compound & symmetry & system & theory & remark & theoretical band gap [eV] \\
\hline
Mn2CoSn & F-43m & P = 10 GPa & PBEsol & doubtful & 0.00 \\